First-principles data

The reaction Al* + 3 HCl(g) + 2 CO(g) → Al vacancy holding 3 H + AlCl3(CO)2(g) at a top Al atom (originally bonded to 3 O) on α-Al₂O₃ (0001), clean surface (cell area 1.37 nm²) was studied in rev-vdW-DF2//r²SCAN+rVV10 (remark: not checked against measurements; the last uptake includes an O atom's return to its site), where its overall reaction energy per atom removed equals -2.05 eV.